Computed values

DFT-PBEsol gives a two-dimensional structure of InGaCl6 an average in-plane Young's modulus of the sheet of 22.94 N/m.